Calculated properties

Task: estimate the SevenNet-l3i5 (machine-learned potential) result for tetragonal Ba3CaAg4Se2Te2F4 in #107 (+0.8% biaxial strain parallel to (001)).
Answer: strain-induced change in total energy 0.443 meV/atom and mean in-plane normal stress in the tension-positive convention 0.372 GPa

Q: What does PBEsol give for rhombohedral K4CdCl6 in #167 (+3% biaxial strain parallel to (0001))?
A: The theoretical E_gap is 4.0 eV.

Task: estimate the HSE06 result for CsCl-type VRu (uniaxial strain ∥ [111]: +1.2%).
Answer: average DOS within approximately ±0.2 eV of the Fermi level 1.192 states/eV per atom, average Fermi velocity 3.993 10⁵ m/s, strain-induced change in total energy 0.330 meV/atom and uniaxial stress σ (positive in tension) 1.776 GPa

Q: What does WC give for Hg2CuTi-type Mn2CoGe (-2.25% biaxial strain parallel to (001), zero out-of-plane strain)?
A: The average DOS within approximately ±0.2 eV of the Fermi level is 0.794 states/eV per atom, the average Fermi velocity is 1.262 10⁵ m/s, the degree of spin polarisation around E_F is 97.80 % and the maximum spin magnetic moment on a single atom is 2.449 Bohr magnetons.

Task: estimate the HSE06 result for trigonal InGa4AlN6 in #143 (uniaxial strain ∥ [0001]: -0.5%).
Answer: theoretical smallest direct gap 3.047 eV and median optical excitation energy 8.938 eV

Task: estimate the PBEsol result for tetragonal HfZr2Mg3 in #139.
Answer: average DOS within approximately ±0.4 eV of the Fermi level 0.746 states/eV per atom

Task: estimate the HSE06 result for rhombohedral Al7Sb5As2 in #160.
Answer: theoretical E_gap 1.2 eV

Q: What does SevenNet-l3i5 (machine-learned potential) give for hexagonal Ti2GeN in #194 (shear strain of +2.25% between the [0001] and [1-100] directions)?
A: The strain-induced change in total energy is 1.325 meV/atom and the shear stress τ is 1.458 GPa.